| Compound | Symmetry | Theory | Remark | Formation energy [eV/atom] |
|---|---|---|---|---|
| LaTiP2 | No. 166 | PET-MAD-S 1.6 (machine-learned potential) | - | -1.41 |
| monoclinic SrAg$_2$Se$_2$ | C2/c | DFT (PBEsol) | doubtful: it relaxed to a cell whose proportions differ from the given one's by over 8% | -0.81 |
| As2SeS2O2 | C2/c | MACE-MPA-0+D3(BJ) (machine-learned potential) | - | -0.45 |
| monoclinic Ru$_3$Ni$_2$Al$_5$ | P2/m | LAK | doubtful: it includes the strain energy of another functional's geometry | -0.77 |
| trigonal Au$_3$AgIn$_2$ | P3m1 | HSE06 hybrid DFT | doubtful: it includes the strain energy of another functional's geometry | -0.04 |
| rhombohedral MoRuCoAl$_9$ | R3 | SOGGA | doubtful: it includes the strain energy of another functional's geometry | -0.28 |
| hexagonal H$_4$FeNBr$_3$ | P6$_3$ | DFT (PBEsol) | - | -0.62 |
| tetragonal ordered CsBaAs$_{0.5}$Sb$_{0.5}$ | P4mm | DFT (PBEsol) | - | -0.76 |